Calculations on Tl$_{2}$SrMgF$_{6}$ (space group C2/m) with r2SCAN meta-GGA yield a calculated band gap of 4.66 eV.

With r2SCAN meta-GGA, we obtain for MgPt$_{4}$CuGa$_{2}$ (space group R$\bar{3}$m) a calculated band gap of 0.00 eV.